[DFT-LDA] C54 titanium digermanide(001) (Fddd, no. 70), d_slab = 4.4 Å (remark: doubtful: it includes the strain energy of another functional's geometry): surface energy = 1.7 J m-2
[r2SCAN meta-GGA] hexagonal Sc2PdGa3(10-10) (P63/mmc, no. 194), d_slab = 9.1 Å: surface energy = 1.2 J m-2
[SevenNet-0+D3(BJ) (machine-learned potential)] orthorhombic Bi2OSF2(110) (Pmc21, no. 26), d_slab = 3.4 Å: surface energy = 0.4 J m-2
[r2SCAN meta-GGA] monoclinic InHBr(001) (C2/m, no. 12), d_slab = 17.9 Å: surface energy = 0.1 J m-2
[HISS+SOC] monoclinic CsAu2F7(001) (C2/c, no. 15), d_slab = 6.3 Å (remark: doubtful: it includes the strain energy of another functional's geometry): surface energy = 0.1 J m-2
[r2SCAN meta-GGA] Hf2Co6B (Fm-3m), (111) surface, 8.6 Å film: surface energy = 2.6 J m-2
[DFT (PBEsol)] orthorhombic TaNb2Mo3(110) (Amm2, no. 38), d_slab = 7.8 Å: surface energy = 3.1 J m-2
[PET-MAD-S 1.6 (machine-learned potential)] MgLaPdSi2 (I-4m2), (100) surface, 6.3 Å film: surface energy = 1.4 J m-2